Simulation summary

amorphous SiO2 with 4.1×10¹⁴ OH/cm², reaction C2H5O* + H2O → EtOH + OH* at a full inhibitor layer of ethanol (bound by EtOH + OH* → C2H5O* + H2O; 3.4 per nm²), 1.45 nm² supercell, gas pressure 10 Pa by transition-state theory on optB88-vdW//r²SCAN+rVV10 (remark: r2SCAN+rVV10 missed its lab check on layers' densities and losses; one patch of a glass that a learned potential made; the slab has a lower form) → Arrhenius desorption energy E_des of the gaseous product, T = 250 °C 0.61 eV, base-10 logarithm of the product desorption rate constant in s⁻¹ at 250 °C 10.4
amorphous HfO2 with 6.7×10¹⁴ OH/cm², reaction O-H* + HfI4 → O-HfI3* + HI at a full inhibitor layer of trimethoxy(propyl)silane (bound by Si(nPr)(OMe)3 + H* → SiC5H13O2* + CH4O; 2.5 per nm²), 1.19 nm² supercell, gas pressure 10 Pa by transition-state theory on rev-vdW-DF2//r²SCAN+rVV10 (remark: not checked against measurements; one patch of a glass that a learned potential made; the separated products may be too high; with estimated vibrations) → Arrhenius desorption energy E_des of the gaseous product, T = 250 °C 0.36 eV, base-10 logarithm of the product desorption rate constant in s⁻¹ at 250 °C 12.0